Calculations on CuHg2GaSe2S2 (P1) with vdW-DF-cx yield an enthalpy of formation of -0.43 eV atom⁻¹.
Calculations on Cs2CaZn2Se3S (Cm) with DFT (r2SCAN) yield an enthalpy of formation of -1.42 eV atom⁻¹.